First-principles data

According to PBEsol, V5B12 (P6/mmm) has a ρ_calc of 4.95 g/cc, a formation energy with respect to competing phases of 39 meV atom⁻¹ and a density of states at the Fermi level of 0.39 per eV per atom.

At the r2SCAN level, Pt2Mg5 (Ibam) shows a ρ_calc of 6.72 g/cc, a formation energy with respect to competing phases of 10 meV atom⁻¹, a cohesive energy of 3.51 eV per atom and a density of states at the Fermi level of 0.38 per eV per atom.

According to PBEsol, Cd3Nb2Ta7P6S6 (P-62m) has a ρ_calc of 8.47 g/cc, a formation energy with respect to competing phases of 24 meV atom⁻¹ and a density of states at the Fermi level of 0.29 per eV per atom.

According to r2SCAN, Ni4Si3B (Pm) has a ρ_calc of 6.23 g/cc, a formation energy with respect to competing phases of 114 meV atom⁻¹ and a density of states at the Fermi level of 0.24 per eV per atom.

In the lab, ReTe2 (orthorhombic, Pbca) shows a density of 9.712 g/cm³ (X-ray density). According to rev-vdW-DF2, ReTe2 (rhenium ditelluride) (P-1) has a ρ_calc of 9.45 g/cc and a formation energy with respect to competing phases of 58 meV atom⁻¹.

At the r²SCAN+U level, ZnFe2Se4O12 (Pc) shows a ρ_calc of 4.26 g/cc and a formation energy with respect to competing phases of 1 meV atom⁻¹.

According to r²SCAN+D4, Sb3AsTe2 (P-3m1) has a ρ_calc of 6.31 g/cc, a formation energy with respect to competing phases of 45 meV atom⁻¹ and a density of states at the Fermi level of 0.06 per eV per atom.

At the r2SCAN level, Ti4Hf5N10 (P2/m) shows a ρ_calc of 9.52 g/cc, a formation energy with respect to competing phases of 38 meV atom⁻¹, a cohesive energy of 7.06 eV per atom and a density of states at the Fermi level of 0.31 per eV per atom.

According to r2SCAN, HfZr2TiSi6Se2 (P4mm) has a ρ_calc of 5.83 g/cc, a formation energy with respect to competing phases of 187 meV atom⁻¹, a cohesive energy of 5.32 eV per atom and a density of states at the Fermi level of 0.33 per eV per atom.

According to PBEsol, Sn29Ni16La12Sr4Sb3 (Cmm2) has a ρ_calc of 7.61 g/cc, a formation energy with respect to competing phases of 16 meV atom⁻¹ and a density of states at the Fermi level of 0.47 per eV per atom.

At the r2SCAN level, Nb3Cu2O10 (P21/c) shows a ρ_calc of 5.60 g/cc, a formation energy with respect to competing phases of 68 meV atom⁻¹, a cohesive energy of 5.86 eV per atom and a density of states at the Fermi level of 0.13 per eV per atom.

At the r2SCAN level, TaO(PO4) (tantalum oxyphosphate) (Pnma) shows a ρ_calc of 4.76 g/cc and a formation energy with respect to competing phases of -177 meV atom⁻¹.

According to PBEsol, W2Ta3IrCN3 (Pmm2) has a ρ_calc of 16.78 g/cc, a formation energy with respect to competing phases of 78 meV atom⁻¹ and a density of states at the Fermi level of 0.19 per eV per atom.

According to r2SCAN, Fe12Mn6Si18H (Pm) (NM calculation) has a ρ_calc of 6.71 g/cc, a cohesive energy of 4.56 eV per atom and a density of states at the Fermi level of 0.529 per eV per atom.

As measured, SnO (P4/nmm) has a density of 6.25 g/cm³ (tetragonal, PbO (red) type) and a cohesive energy of 4.3 eV per atom (heat of atomization of crystalline solid). At the r²SCAN+rVV10 level, alpha-tin monoxide shows a ρ_calc of 6.52 g/cc, a formation energy with respect to competing phases of 39 meV atom⁻¹, a cohesive energy of 4.58 eV per atom and a density of states at the Fermi level of 0.02 per eV per atom.

Measurements on Ba2SnO4 (I4/mmm) find a density of 6.4 g/cm³ (nanostructure, experimental, nanocrystalline powder, hydrostatic in toluene). At the r2SCAN level, Ruddlesden-Popper Ba2SnO4 (I4/mmm) shows a ρ_calc of 6.60 g/cc, a formation energy with respect to competing phases of -30 meV atom⁻¹ and a cohesive energy of 5.28 eV per atom.

According to r2SCAN, BeNi2Co3Ge3 (P3m1) has a ρ_calc of 8.42 g/cc, a formation energy with respect to competing phases of 163 meV atom⁻¹, a cohesive energy of 4.37 eV per atom and a density of states at the Fermi level of 0.45 per eV per atom.

According to r²SCAN+U, CoMg3O4 (I-43m) has a ρ_calc of 4.33 g/cc and a formation energy with respect to competing phases of 5 meV atom⁻¹.

At the r²SCAN+U level, Ti2Si2O7 (P-1) shows a ρ_calc of 3.59 g/cc.

According to r²SCAN+rVV10, Pt2Cu (C2/m) has a ρ_calc of 17.91 g/cc, a formation energy with respect to competing phases of 22 meV atom⁻¹ and a density of states at the Fermi level of 0.80 per eV per atom.

According to r²SCAN+U, In2Ni2O7 (Fd-3m) has a ρ_calc of 6.90 g/cc and a formation energy with respect to competing phases of 44 meV atom⁻¹.

At the r²SCAN+rVV10 level, ScEr2As3 (Immm) shows a ρ_calc of 7.46 g/cc, a formation energy with respect to competing phases of 15 meV atom⁻¹ and a density of states at the Fermi level of 0.09 per eV per atom.

According to r2SCAN, Nb2GaLiO4 (P63/mmc) has a ρ_calc of 6.24 g/cc, a formation energy with respect to competing phases of 43 meV atom⁻¹, a cohesive energy of 5.90 eV per atom and a density of states at the Fermi level of 0.09 per eV per atom.

According to r²SCANh, AgMg23W7TcO48 (P1) has a ρ_calc of 5.74 g/cc.

At the r2SCAN level, B6N5 (P21/c) shows a ρ_calc of 2.19 g/cc, a formation energy with respect to competing phases of 168 meV atom⁻¹, a cohesive energy of 6.64 eV per atom and a density of states at the Fermi level of 0.10 per eV per atom.

According to r2SCAN, RhInO3 (Pnma) has a ρ_calc of 7.99 g/cc, a formation energy with respect to competing phases of 47 meV atom⁻¹ and a cohesive energy of 4.58 eV per atom.

According to r2SCAN, BaRuO3 (barium ruthenate) (Cmcm) has a ρ_calc of 5.18 g/cc and a cohesive energy of 5.14 eV per atom.

At the r²SCAN+rVV10 level, Bi15MoSb16Te48 (Cm) shows a ρ_calc of 6.95 g/cc, a formation energy with respect to competing phases of 11 meV atom⁻¹ and a cohesive energy of 2.81 eV per atom.

According to r²SCAN+rVV10, Au21Ag2Ba4Cs2 (C2/m) has a ρ_calc of 12.46 g/cc, a formation energy with respect to competing phases of 37 meV atom⁻¹, a cohesive energy of 3.73 eV per atom and a density of states at the Fermi level of 0.41 per eV per atom.

According to r²SCAN+rVV10, BeCrO4 (I-4) has a ρ_calc of 2.55 g/cc, a formation energy with respect to competing phases of 23 meV atom⁻¹ and a cohesive energy of 5.29 eV per atom.

At the r²SCAN+rVV10 level, ReNbO6 (P21) shows a ρ_calc of 6.34 g/cc, a formation energy with respect to competing phases of 85 meV atom⁻¹ and a cohesive energy of 6.11 eV per atom.

At the r²SCAN+rVV10 level, Cu6AgCa7O12Cl4 (Amm2) shows a ρ_calc of 4.56 g/cc, a formation energy with respect to competing phases of 37 meV atom⁻¹, a cohesive energy of 4.77 eV per atom and a density of states at the Fermi level of 0.13 per eV per atom.